DFT results

According to DD-r2SCAN + one-dimensional multiphonon theory with HSE06 coupling, Re substituting for In (ReIn) in ZB InP (net spin moment: 2 μB for charge +2, 1 μB for charge +1) (remark: other routes probably dominate; such values missed their lab check badly, and real capture can be far faster) has a direct multiphonon capture cross-section at 300 K (hole capture at charge +1) of 1.7e-21 cm². At the HISS + one-dimensional multiphonon theory with HSE06 coupling level, a C–vacancy defect pair (CSi–VO) in α-quartz O2Si (net magnetization 1 μB (q = +1), 0 μB (q = 0), metastable geometry for q = +1) (remark: one charge is never the lowest (negative U); one vibration describes it poorly; from an extrapolated curve; near or past the s-wave limit, so it only shows fast capture; such values missed their lab check badly, and real capture can be far faster) shows a direct multiphonon capture cross-section at 300 K (hole capture at charge 0) of 2e-14 cm². According to r2SCAN + one-dimensional multiphonon theory with HSE06 coupling, Os on Ti's site in rutile TiO2 (P42/mnm) (net spin 1 μB at charge +3 and 2 μB at charge +2) (remark: depends on the cell's size; the host also self-traps holes; from an extrapolated curve; depends on where the coupling is taken; such values missed their lab check badly, and real capture can be far faster) has a direct multiphonon capture cross-section at 300 K (hole capture at charge +2) of 2e-15 cm². According to HSE06 + one-dimensional multiphonon theory, As on O's site in wurtzite ZnO (P63mc) (net spin 1 μB at charge +4 and 0 μB at charge +3) (remark: it has rearranged away from the named sites; one charge is never the lowest (negative U); the same atoms are lower as another defect; an unsure charge correction; from an extrapolated curve; other routes probably dominate; such values missed their lab check badly, and real capture can be far faster) has a direct multiphonon capture cross-section at 300 K (electron capture at charge +4) of 3.3e-18 cm², a direct multiphonon capture cross-section at 150 K (electron capture at charge +4) of 3.4e-19 cm², a direct multiphonon capture cross-section at 450 K (electron capture at charge +4) of 1.8e-17 cm², a direct multiphonon capture coefficient at 300 K (electron capture at charge +4) of 7.7e-11 cm³/s and an activation energy of the capture cross-section near 300 K (electron capture at charge +4) of 0.11 eV. According to r2SCAN + one-dimensional multiphonon theory with HSE06 coupling, a C–H defect pair (C_O–H_i) in bixbyite In2O3 (net spin moment: 1 μB for charge +2, 0 μB for charge +1) (remark: it has rearranged away from the named sites; one charge is never the lowest (negative U); the host also self-traps holes; the repulsion is overstated; such values missed their lab check badly, and real capture can be far faster) has a direct multiphonon capture cross-section at 300 K (hole capture at charge +1) of 5.4e-23 cm². At the HSE06 + one-dimensional multiphonon theory level, H at an interstitial site (H_i) in wurtzite BeO (net spin moment: 1 μB for charge 0, 0 μB for charge -1) (remark: one charge is never the lowest (negative U); other routes probably dominate; such values missed their lab check badly, and real capture can be far faster) shows a direct multiphonon capture cross-section at 300 K (hole capture at charge -1) of 3e-18 cm², a direct multiphonon capture cross-section at 150 K (hole capture at charge -1) of 5.1e-18 cm², a direct multiphonon capture cross-section at 450 K (hole capture at charge -1) of 3.4e-18 cm², a direct multiphonon capture coefficient at 300 K (hole capture at charge -1) of 2.9e-11 cm³/s and an activation energy of the capture cross-section near 300 K (hole capture at charge -1) of -0.01 eV. At the HSE06 + one-dimensional multiphonon theory level, Sr substituting for Zr (SrZr) in m-O2Zr (net magnetization 2 μB (q = +2), 1 μB (q = +1), metastable geometry for q = +1) (remark: the same atoms are lower as another defect; the host also self-traps holes; from an extrapolated curve; such values missed their lab check badly, and real capture can be far faster) shows a direct multiphonon capture cross-section at 300 K (hole capture at charge +1) of 2.4e-18 cm², a direct multiphonon capture cross-section at 150 K (hole capture at charge +1) of 6.6e-20 cm², a direct multiphonon capture cross-section at 450 K (hole capture at charge +1) of 1.4e-17 cm², a direct multiphonon capture coefficient at 300 K (hole capture at charge +1) of 1.5e-11 cm³/s and an activation energy of the capture cross-section near 300 K (hole capture at charge +1) of 0.13 eV. At the HSE06 + one-dimensional multiphonon theory level, Re substituting for Ga (ReGa) in 3C-GaP (net spin moment: 0 μB for charge 0, 1 μB for charge -1) (remark: from an extrapolated curve; such values missed their lab check badly, and real capture can be far faster) shows a direct multiphonon capture cross-section at 300 K (electron capture at charge 0) of 3.1e-16 cm², a direct multiphonon capture cross-section at 150 K (electron capture at charge 0) of 6.4e-17 cm², a direct multiphonon capture cross-section at 450 K (electron capture at charge 0) of 7.7e-16 cm², a direct multiphonon capture coefficient at 300 K (electron capture at charge 0) of 5.8e-09 cm³/s and an activation energy of the capture cross-section near 300 K (electron capture at charge 0) of 0.06 eV. According to HISS + one-dimensional multiphonon theory with HSE06 coupling, Cu substituting for Hf (CuHf) in HfO4Si (I41/amd, tetragonal) (net spin moment: 4 μB for charge +1, 3 μB for charge 0) (remark: the same atoms are lower as another defect; the spin is unsure; a lower electronic state was found; a real capture probably passes through an excited state; near or past the s-wave limit, so it only shows fast capture; such values missed their lab check badly, and real capture can be far faster) has a direct multiphonon capture cross-section at 300 K (hole capture at charge 0) of 8.1e-15 cm². According to HSE06 + one-dimensional multiphonon theory, Al on C's site next to interstitial H in C (Fd-3m) (net spin 1 μB at charge -1 and 0 μB at charge -2) (remark: the pair isn't bound at some charges; such values missed their lab check badly, and real capture can be far faster) has a direct multiphonon capture cross-section at 300 K (electron capture at charge -1) of 4.6e-19 cm², a direct multiphonon capture cross-section at 150 K (electron capture at charge -1) of 4.9e-20 cm², a direct multiphonon capture cross-section at 450 K (electron capture at charge -1) of 1.3e-18 cm², a direct multiphonon capture coefficient at 300 K (electron capture at charge -1) of 7.7e-12 cm³/s and an activation energy of the capture cross-section near 300 K (electron capture at charge -1) of 0.07 eV. According to HSE06 + one-dimensional multiphonon theory, Fe substituting for Ge (FeGe) in rutile GeO2 (net spin moment: 3 μB for charge +1, 2 μB for charge 0) (remark: other routes probably dominate; such values missed their lab check badly, and real capture can be far faster) has a direct multiphonon capture cross-section at 300 K (hole capture at charge 0) of 8.9e-23 cm², a direct multiphonon capture cross-section at 150 K (hole capture at charge 0) of 1e-22 cm², a direct multiphonon capture cross-section at 450 K (hole capture at charge 0) of 9.7e-23 cm², a direct multiphonon capture coefficient at 300 K (hole capture at charge 0) of 9.2e-16 cm³/s and an activation energy of the capture cross-section near 300 K (hole capture at charge 0) of 0.00 eV. According to HSE06 + one-dimensional multiphonon theory, a Bi–C defect pair (BiGe–CGe) in α-Ge (net spin moment: 0 μB for charge +1, 1 μB for charge 0) (remark: from an extrapolated curve; near or past the s-wave limit, so it only shows fast capture; such values missed their lab check badly, and real capture can be far faster) has a direct multiphonon capture cross-section at 300 K (electron capture at charge +1) of 9.9e-14 cm², a direct multiphonon capture cross-section at 150 K (electron capture at charge +1) of 7.1e-14 cm², a direct multiphonon capture cross-section at 450 K (electron capture at charge +1) of 1.1e-13 cm², a direct multiphonon capture coefficient at 300 K (electron capture at charge +1) of 2.5e-06 cm³/s and an activation energy of the capture cross-section near 300 K (electron capture at charge +1) of 0.01 eV.